With DFT-r2SCAN, we obtain for intermetallic Li₂BaBi₂ (I4/mmm) (wavelength: 633, thickness: 10) a yellowness b* of -21, a chroma C* of 25, a share of sunlight that a flat surface absorbs of 49 %, a share of daylight that a film 10 nm thick passes of 75 % and a width of the hyperbolic range of photon energy of 1.27 eV.